formula; space group; theory; remark; formation enthalpy [eV per atom]
NbRuCuAl; F-43m; RPA@r2SCAN; -; -0.30
InPd5Ge; #123; r2SCAN; -; -0.53
Rb2TeBr4I2; #12; BEEF-vdW; -; -1.18
CuAu2BiSe4; I-42m; optB88-vdW; doubtful: it includes the strain energy of another functional's geometry; -0.02
Rh4ZrHf; #216; HSE06; -; -0.73
Pd5SnSi; P4/mmm; r2SCAN+SOC; -; -0.61
RuTi6Te2; #189; PBEsol; -; -0.48
Ga2SrP2; #194; PET-OMAD-S (machine-learned potential); -; -0.67